Simulation summary

* a-SiO2 with a surface OH coverage of 4.1 per nm², benzotriazole adsorbed, 1.45 nm² cell: ωB97M-V//r2SCAN+rVV10 (remark: not checked against measurements; one patch of a glass that a learned potential made; the slab has a lower form) molecular adsorption energy (negative if bound) -1.43 eV